{"formula": "Ti5Pt4Pd", "sg": "P4/mmm", "case": "(110) surface, 3.9 Å film", "xc": "r2SCAN meta-GGA", "surface energy per unit area [J/m²]": 2.12}